When In4AlP4Bi (Imm2) is calculated with r2SCAN, the ρ is 5.090 g/cm^3, the mean nearest-neighbor separation is 2.554 Å, the a is 4.219 Å, the unit-cell parameter b is 4.219 Å, the c lattice constant is 30.02 Å and the average distance from the Al site to its 4 nearest neighbors is 2.434 Å.
When Cs2Ca2SbBi (P4mm) is calculated with PBEsol+D3(BJ), the volume per atom is 40.2 Å³/atom.